Calculated properties

According to optB88-vdW//rev-vdW-DF2, cyclo[C(CH2CH3)CH2CH2CHCH](ads) → EtCpH(ads) + H(ads) on rhodium(100) (EtCpH: 1-ethylcyclopentadiene) (remark: not checked against measurements) has a surface reaction energy ΔE, each adsorbate in its own cell of -0.39 eV.
According to PBEsol, Ti diffusion along the Σ3(111)[1-10] symmetric tilt GB in fcc Al (remark: the same calculation in r2SCAN missed its lab check) has a ΔE_sub of Ti relative to the most stable Ti state there of 0.00 eV and a relative energy of the substitutional Ti–vacancy pair on Al sites, referenced to the most stable Ti state there of 0.62 eV.